Computed values

Compound	Space group	Theory	Remark	E<sub>form</sub> [eV per atom]
LaCuO<sub>2</sub>	Pmma	r2SCAN meta-GGA	-	-2.20
Ca<sub>2</sub>MgIn<sub>3</sub>Zn<sub>4</sub>	C222	PET-OMAD-S (machine-learned potential)	-	-0.28
K<sub>3</sub>Cu<sub>3</sub>As<sub>2</sub>	R-3m	GGA-PBEsol	-	-0.27
Ce2N2Se	P-3m1	r2SCAN+D3(BJ)-ATM+SOC	doubtful: it includes the strain energy of another functional's geometry	-1.93
Sr<sub>2</sub>PtH<sub>4</sub>	I4/mmm	HSE06 hybrid DFT	-	-0.67
ordered Ga<sub>0.5</sub>Al<sub>1.5</sub>NSb	Cmm2	GGA-PBEsol	-	-0.33
ordered Mg<sub>0.375</sub>Cd<sub>0.125</sub>Zn<sub>0.5</sub>Te	P3m1	GGA-PBEsol	-	-0.54
ordered Ga<sub>0.5</sub>Al<sub>0.5</sub>N	Pmm2	vdW-DF-cx	doubtful: it includes the strain energy of another functional's geometry	-1.09
Lu<sub>3</sub>GeS<sub>2</sub>	P-3m1	GGA-PBEsol	-	-1.60
CdIn<sub>2</sub>PbAs<sub>4</sub>	I-42m	PET-OMAD-S (machine-learned potential)	-	-0.05
MgHf2Sn	P4/mmm	SCAN	doubtful: it includes the strain energy of another functional's geometry	-0.24
BiInF4	C2/c	HSE06 hybrid DFT	-	-2.17